HSE06-D3(BJ) on r²SCAN+rVV10 geometries run on bilayer of α-In2Se3-type Al2Te3 (fourfold side down) on α-In2Se3-type Al2Te3 (fourfold side up) in AcBbA AbBcA stacking, stacking listed bottom to top, anions in uppercase (remark: not checked against measurements; sensitive to the layer spacing, which this method didn't relax) finished: energy relative to AcBbA BcCaB stacking = 142.78 meV per unit cell